Within r2SCAN+U, trigonal RhCrF6 in P312 is found to have a theoretical lowest direct bandgap of 2.07 eV and a theoretical band gap with SOC of 1.93 eV.

Within DFT-HSE06, rhombohedral AlBe3PSe3 in R3m is found to have a theoretical lowest direct bandgap of 3.81 eV, a theoretical band gap with SOC of 2.63 eV, a calculated density of 3.70 g/cm3 and an E_compound − E_competing phases of 34 meV per atom.

B3O3N in R32 was studied in DFT-HSE06, where its theoretical lowest direct bandgap equals 5.93 eV, its calculated density equals 2.25 g/cm3 and its E_compound − E_competing phases equals 102 meV per atom.

tetragonal CuCo4Nb3Ti2Ge5 in I-4m2 was studied in DFT-HSE06, where its theoretical lowest direct bandgap equals 1.08 eV.

CaMg4SnBi2 in P63/mmc was studied in DFT-HSE06, where its theoretical lowest direct bandgap equals 0.65 eV, its calculated density equals 4.83 g/cm3 and its E_compound − E_competing phases equals 34 meV per atom.

Within r2SCAN+rVV10, orthorhombic beryllium silicon nitride in Pna21 is found to have a theoretical lowest direct bandgap of 5.91 eV.

orthorhombic dicalcium stannide in Pnma was studied in DFT-HSE06, where its theoretical lowest direct bandgap equals 0.39 eV. Measurements on Ca2Sn (Pnma) find a band gap of 0.9 eV (298 K, from conductivity slope or optical absorption edge, not stated which).

tetragonal W2AlO6 in P42/mnm was studied in DFT-r2SCAN, where its theoretical lowest direct bandgap equals 0.27 eV.

Within DFT-HSE06, trigonal Zn5Mg3O8 in P3m1 is found to have a theoretical lowest direct bandgap of 2.87 eV, a calculated density of 4.61 g/cm3 and an E_compound − E_competing phases of 35 meV per atom.

MgZnWO4F2 in P2/c was studied in r2SCANh, where its theoretical lowest direct bandgap equals 4.47 eV, its theoretical band gap with SOC equals 4.41 eV, its calculated density equals 6.41 g/cm3 and its E_compound − E_competing phases equals 11 meV per atom.

tetragonal SnThNSeI in P4/nmm was studied in DFT-HSE06, where its theoretical lowest direct bandgap equals 1.17 eV, its calculated density equals 6.23 g/cm3 and its E_compound − E_competing phases equals 35 meV per atom.

orthorhombic AgLaCaSb2 in Cmc21 was studied in DFT-r2SCAN, where its theoretical lowest direct bandgap equals 0.27 eV.

Within DFT-HSE06, Ti2Fe4GaAs in P4/mmm is found to have a theoretical lowest direct bandgap of 1.71 eV.

orthorhombic tungsten(VI) oxide in Aea2 was studied in DFT-HSE06, where its theoretical lowest direct bandgap equals 3.22 eV, its calculated density equals 6.87 g/cm3 and its E_compound − E_competing phases equals 11 meV per atom. In experiments on WO3 (P21/c), the smallest direct gap is 3.5 eV (direct optical gap, photoelectrochemical) and the density is 7.16 g/cm³ (crystalline, approximate).

Within DFT-HSE06, cubic WSI in F-43m is found to have a theoretical lowest direct bandgap of 2.01 eV.

Within DFT-r2SCAN, Ir4Sb9As3 in R3 is found to have a theoretical lowest direct bandgap of 0.23 eV.

Within HSEsol, tetragonal Al2MgTe4 in I-4 is found to have a theoretical lowest direct bandgap of 2.87 eV, a theoretical band gap with SOC of 2.58 eV, a calculated density of 4.40 g/cm3 and an E_compound − E_competing phases of -16 meV per atom.

hexagonal GaBa3N3 in P63/m was studied in DFT-HSE06, where its theoretical lowest direct bandgap equals 1.29 eV and its theoretical band gap with SOC equals 1.17 eV.

orthorhombic Al2TlAuPd2Ti3Li2 in Imm2 was studied in B3LYP, where its theoretical lowest direct bandgap equals 1.33 eV, its theoretical band gap with SOC equals 1.29 eV, its calculated density equals 7.53 g/cm3 and its E_compound − E_competing phases equals 55 meV per atom.

Within HSEsol, rhombohedral SnCaLi2GeTe3Se in R3m is found to have a theoretical lowest direct bandgap of 1.22 eV, a theoretical band gap with SOC of 1.05 eV, a calculated density of 5.08 g/cm3 and an E_compound − E_competing phases of 61 meV per atom.

Within DFT-r2SCAN, cubic beryllium aluminum oxide in Fd-3m is found to have a theoretical lowest direct bandgap of 7.64 eV. Experimentally, BeAl2O4 (Pnma) has a band gap of 9.0 eV (approximate value).

Within HSE06+D3, InBS2 in I4/mcm is found to have a theoretical lowest direct bandgap of 1.69 eV, a theoretical band gap with SOC of 1.04 eV, a calculated density of 4.30 g/cm3 and an E_compound − E_competing phases of 108 meV per atom.

Within DFT-HSE06, monoclinic GeB2O5 in P21 is found to have a theoretical lowest direct bandgap of 5.98 eV, a theoretical band gap with SOC of 5.90 eV, a calculated density of 3.63 g/cm3 and an E_compound − E_competing phases of 52 meV per atom.

Within DFT-HSE06, Cd2PI in P212121 is found to have a theoretical lowest direct bandgap of 2.16 eV and a theoretical band gap with SOC of 2.08 eV.